DFT results

Ta$_2$AlC in P6$_3$/mmc, Ir$_{\mathrm{Ta}}$ by RPBE on r2SCAN geometries (remark: not checked against measurements) -> heat of solution of iridium (references: bulk Ir and bulk Ta) 1.90 eV
an extra Nb atom in amorphous Ru37Ta37N26, relaxed from the largest voids, mean over sites by PBEsol on r2SCAN geometries (remark: not checked against measurements; a learned potential made the glass) -> solution energy with respect to elemental bulk Nb -0.19 eV
RuSi in Pm-3m, Zn$_{\mathrm{Ru}}$ by DFT-r2SCAN (remark: not checked against measurements) -> heat of solution of zinc (references: bulk Zn and bulk Ru) 3.45 eV
NiSi$_2$ in Fm-3m, Hf$_{\mathrm{Si}}$ by optB86b-vdW on r2SCAN geometries (remark: not checked against measurements) -> heat of solution of hafnium (references: bulk Hf and bulk Si) 0.05 eV